First-principles data

According to PBEsol on r²SCAN geometries, Pd migration by the vacancy mechanism in TaC (Fm-3m) (on C's site, paired with a vacancy of C) (remark: not checked against measurements) has a solute–vacancy binding enthalpy at 0 K (positive when the pair is bound) of 0.12 eV.
At the RPBE on r²SCAN geometries level, vacancy-assisted Be migration in IrSi (iridium monosilicide) (Pnma) (Si-site species + V_Si pair, cell setting with b < a < c) (remark: not checked against measurements) shows a solute–vacancy binding enthalpy at 0 K (positive when the pair is bound) of 0.10 eV.
At the RPBE on r²SCAN geometries level, vacancy-assisted Mg migration in Nb4N3 (I4/mmm) (occupying the Nb lattice site, associated with a missing Nb atom) (remark: not checked against measurements) shows a solute–vacancy binding enthalpy at 0 K (positive when the pair is bound) of 0.09 eV.
According to r2SCAN meta-GGA, Si migration by the vacancy mechanism in OsAl (Pm-3m) (starting from Si on Os's site and a vacancy of Os, whose lowest pair has Si moved to Al's site) (remark: not checked against measurements; the host rearranges differently round the pair and the lone vacancy) has a solute–vacancy binding enthalpy at 0 K (positive when the pair is bound) of 1.10 eV.
According to RPBE on r²SCAN geometries, vacancy-assisted Pt migration in HfC (hafnium carbide) (Fm-3m) (occupying the C lattice site, associated with a missing C atom) (remark: not checked against measurements) has a solute–vacancy binding enthalpy at 0 K (positive when the pair is bound) of 0.22 eV.
At the optB86b-vdW on r²SCAN geometries level, Fe migration by the vacancy mechanism in PtAl2 (Fm-3m) (on Al's site, paired with a vacancy of Al) (remark: not checked against measurements) shows a solute–vacancy binding enthalpy at 0 K (positive when the pair is bound) of -0.02 eV.
According to PBEsol on r²SCAN geometries, vacancy-assisted Nb migration in Ti3SiC2 (titanium silicon carbide) (P6_3/mmc) (occupying the Si lattice site, associated with a missing Si atom) (remark: not checked against measurements) has a solute–vacancy binding enthalpy at 0 K (positive when the pair is bound) of -0.02 eV.
According to optB86b-vdW on r²SCAN geometries, vacancy-assisted Li migration in RhAl (rhodium aluminide) (Pm-3m) (occupying the Rh lattice site, associated with a missing Rh atom) (remark: not checked against measurements) has a solute–vacancy binding enthalpy at 0 K (positive when the pair is bound) of 0.06 eV.